r²SCAN run on Na2ScBiSb in P4/nmm, in the Na2NdBiSb lattice (remark: doubtful) finished: near-Fermi-level density of states (DOS, window half-width ≈ 0.2 eV) = 0.255 states/eV per atom
PET-OMat-S (machine-learned potential) run on ordered Sn0.125Ge0.125Si0.75O2 in C2, (010) in-plane biaxial strain of +2% finished: strain energy = 1.640 meV atom⁻¹, mean in-plane stress σ_∥ (positive = tensile) = 0.801 GPa